With HSE06 on r²SCAN geometries, we obtain for an In atom (bonded to 5 O; to 6 O without the defect; 3.37 Å from the defect) at an O vacancy holding one H (charge -1; as H on metal; the missing O was bonded to 2 In and 1 Ga; nearest metals In at 1.6 Å, In at 2.0 Å, In at 2.9 Å, In at 3.5 Å and Ga at 3.5 Å) in low-density amorphous structure of InGaZnO₄ at 5.24 grams per cubic centimetre (remark: such values missed their lab check, which had only other elements; a learned potential made the glass; metals trap two of the electrons, and in HSE06 such forms are almost never as stable as charge +1) a ¹¹⁵In NQCC (C_Q) of 298 MHz.